r2SCAN meta-GGA predicts that Ba₂GeF₈ [C2/m, No. 12] (remark: has imaginary modes) has a lowest phonon frequency ω_min (imaginary shown as negative) of -33 cm^-1, a highest phonon frequency ω_max of 684 cm^-1 and a frequency of the highest longitudinal optical (LO) mode at the Γ point of 684 cm^-1.
r²SCAN+U predicts that Mg2V3O8 [P63mc] (remark: has imaginary modes) has a lowest phonon frequency ω_min (imaginary shown as negative) of -536 cm^-1 and a highest phonon frequency ω_max of 752 cm^-1.
r2SCAN meta-GGA predicts that SrWO₄ [P4/nbm, No. 125] (remark: has imaginary modes) has a lowest phonon frequency ω_min (imaginary shown as negative) of -30 cm^-1 and a highest phonon frequency ω_max of 926 cm^-1.
r2SCAN meta-GGA predicts that SrLa₂Zn₆ [P6/mmm, No. 191] (remark: has imaginary modes) has a lowest phonon frequency ω_min (imaginary shown as negative) of -51 cm^-1 and a highest phonon frequency ω_max of 181 cm^-1.
r²SCAN+rVV10 predicts that Ag₂SnSe₃ [Imm2, No. 44] (remark: has imaginary modes) has a lowest phonon frequency ω_min (imaginary shown as negative) of -11 cm^-1.
r2SCAN meta-GGA gives BaHf(PO4)2 [C2/m] (remark: has imaginary modes) a lowest phonon frequency ω_min (imaginary shown as negative) of -34 cm^-1 and a highest phonon frequency ω_max of 1197 cm^-1.
r2SCAN meta-GGA predicts that KTl₂InF₆ [I4/m, No. 87] (remark: has imaginary modes) has a lowest phonon frequency ω_min (imaginary shown as negative) of -42 cm^-1 and a highest phonon frequency ω_max of 492 cm^-1.
r²SCAN+rVV10 predicts that Na₂CdSnS₄ [I4̄, No. 82] (remark: has imaginary modes) has a lowest phonon frequency ω_min (imaginary shown as negative) of -13 cm^-1, a highest phonon frequency ω_max of 382 cm^-1 and a frequency of the highest longitudinal optical (LO) mode at the Γ point of 382 cm^-1.
r²SCAN+U predicts that MnP₃O₉ [Pccn, No. 56] (remark: has imaginary modes) has a lowest phonon frequency ω_min (imaginary shown as negative) of -21 cm^-1 and a highest phonon frequency ω_max of 1332 cm^-1.
r2SCAN meta-GGA gives Li₂AlF₅ [Cmcm, No. 63] (remark: has imaginary modes) a lowest phonon frequency ω_min (imaginary shown as negative) of -35 cm^-1, a highest phonon frequency ω_max of 763 cm^-1 and a frequency of the highest longitudinal optical (LO) mode at the Γ point of 763 cm^-1.
r2SCAN meta-GGA gives AlTa₃N₄ [Pm3̄m, No. 221] (remark: has imaginary modes) a lowest phonon frequency ω_min (imaginary shown as negative) of -307 cm^-1 and a highest phonon frequency ω_max of 631 cm^-1.
r²SCAN+U+rVV10 gives K2WCl6 [C2/m] (remark: has imaginary modes) a lowest phonon frequency ω_min (imaginary shown as negative) of -33 cm^-1 and a highest phonon frequency ω_max of 349 cm^-1.
r2SCAN meta-GGA gives CaBiO₃ [C2/c, No. 15] (remark: has imaginary modes) a lowest phonon frequency ω_min (imaginary shown as negative) of -18 cm^-1, a highest phonon frequency ω_max of 598 cm^-1 and a frequency of the highest longitudinal optical (LO) mode at the Γ point of 597 cm^-1.
r²SCAN+U predicts that KFe₂Mo₂O₁₀H₃ [C2/m, No. 12] (remark: has imaginary modes) has a lowest phonon frequency ω_min (imaginary shown as negative) of -765 cm^-1, a highest phonon frequency ω_max of 3595 cm^-1 and a frequency of the highest longitudinal optical (LO) mode at the Γ point of 3595 cm^-1.
r2SCAN meta-GGA gives Ba₃EuTa₂O₉ [P3̄m1, No. 164] (remark: has imaginary modes) a lowest phonon frequency ω_min (imaginary shown as negative) of -87 cm^-1.
r2SCAN meta-GGA predicts that Cu2AuSbS4 [I-42m] (remark: has imaginary modes) has a lowest phonon frequency ω_min (imaginary shown as negative) of -21 cm^-1.
r2SCAN meta-GGA predicts that Pt₃Ge₂ [Cmcm, No. 63] (remark: has imaginary modes) has a lowest phonon frequency ω_min (imaginary shown as negative) of -46 cm^-1 and a highest phonon frequency ω_max of 241 cm^-1.
r2SCAN meta-GGA gives Sc₂Zr₂O₇ [C2/m, No. 12] (remark: has imaginary modes) a lowest phonon frequency ω_min (imaginary shown as negative) of -51 cm^-1, a highest phonon frequency ω_max of 986 cm^-1 and a frequency of the highest longitudinal optical (LO) mode at the Γ point of 986 cm^-1.
r²SCAN+rVV10 gives CsSn₂Br₅ [I4/mcm, No. 140] (remark: has imaginary modes) a lowest phonon frequency ω_min (imaginary shown as negative) of -32 cm^-1, a highest phonon frequency ω_max of 188 cm^-1 and a frequency of the highest longitudinal optical (LO) mode at the Γ point of 188 cm^-1.
r2SCAN meta-GGA predicts that K₃Na₄Si₃(BF₄)F₁₈ [Imm2, No. 44] (remark: has imaginary modes) has a lowest phonon frequency ω_min (imaginary shown as negative) of -27 cm^-1, a highest phonon frequency ω_max of 1124 cm^-1 and a frequency of the highest longitudinal optical (LO) mode at the Γ point of 1124 cm^-1.
r²SCAN+U gives cubic FeF₃ [Pm3̄m, No. 221] (remark: has imaginary modes) a lowest phonon frequency ω_min (imaginary shown as negative) of -48 cm^-1, a highest phonon frequency ω_max of 670 cm^-1 and a frequency of the highest longitudinal optical (LO) mode at the Γ point of 670 cm^-1.
r²SCAN+U gives InMoO4 [P-3m1] (remark: has imaginary modes) a lowest phonon frequency ω_min (imaginary shown as negative) of -59 cm^-1 and a highest phonon frequency ω_max of 980 cm^-1.
r²SCAN+rVV10 gives Cs₂KSmCl₆ [Fm3̄m, No. 225] (remark: has imaginary modes) a lowest phonon frequency ω_min (imaginary shown as negative) of -47 cm^-1, a highest phonon frequency ω_max of 305 cm^-1 and a frequency of the highest longitudinal optical (LO) mode at the Γ point of 299 cm^-1.
r²SCAN+U predicts that BaMgCo₂F₈ [P1̄, No. 2] (remark: has imaginary modes) has a lowest phonon frequency ω_min (imaginary shown as negative) of -19 cm^-1, a highest phonon frequency ω_max of 551 cm^-1 and a frequency of the highest longitudinal optical (LO) mode at the Γ point of 551 cm^-1.
r²SCAN+rVV10 gives ScAs3S6 [P21/m] (remark: has imaginary modes) a lowest phonon frequency ω_min (imaginary shown as negative) of -58 cm^-1 and a highest phonon frequency ω_max of 396 cm^-1.
r²SCAN+rVV10 gives Pb₃SnTe₄ [Pmn2₁, No. 31] (remark: has imaginary modes) a lowest phonon frequency ω_min (imaginary shown as negative) of -18 cm^-1, a highest phonon frequency ω_max of 145 cm^-1 and a frequency of the highest longitudinal optical (LO) mode at the Γ point of 144 cm^-1.
r²SCAN+U predicts that Cr₂Te₄O₁₁ [P2₁/c, No. 14] (remark: has imaginary modes) has a lowest phonon frequency ω_min (imaginary shown as negative) of -41 cm^-1, a highest phonon frequency ω_max of 837 cm^-1 and a frequency of the highest longitudinal optical (LO) mode at the Γ point of 837 cm^-1.
r²SCAN+rVV10 predicts that Mo₃Te₂S₄ [P3m1, No. 156] (remark: has imaginary modes) has a lowest phonon frequency ω_min (imaginary shown as negative) of -11 cm^-1.
r²SCAN+rVV10 predicts that As₂S₃ [R3̄m, No. 166] (remark: has imaginary modes) has a lowest phonon frequency ω_min (imaginary shown as negative) of -91 cm^-1 and a highest phonon frequency ω_max of 343 cm^-1.
r2SCAN meta-GGA predicts that LaSc(AsO₄)₂ [P3̄m1, No. 164] (remark: has imaginary modes) has a lowest phonon frequency ω_min (imaginary shown as negative) of -102 cm^-1, a highest phonon frequency ω_max of 988 cm^-1 and a frequency of the highest longitudinal optical (LO) mode at the Γ point of 958 cm^-1.
r2SCAN meta-GGA gives SrGaO(BO₃) [Pbam, No. 55] (remark: has imaginary modes) a lowest phonon frequency ω_min (imaginary shown as negative) of -30 cm^-1 and a highest phonon frequency ω_max of 1367 cm^-1.
r²SCAN+rVV10 gives ordered InSe₀.₅S₀.₅ [P3m1, No. 156] (remark: has imaginary modes) a lowest phonon frequency ω_min (imaginary shown as negative) of -12 cm^-1, a highest phonon frequency ω_max of 367 cm^-1 and a frequency of the highest longitudinal optical (LO) mode at the Γ point of 367 cm^-1.